First-principles data

At the HSE06-D3(BJ)//r2SCAN+rVV10 level, the reaction Ga (adatom) + Ge (top layer) → Ga (top layer) + Ge (adatom) (an adatom's exchange into the top layer) on clean Ge(001)-2×1 (2.56 nm² cell) (remark: not checked against measurements) shows an E_rxn of 0.37 eV.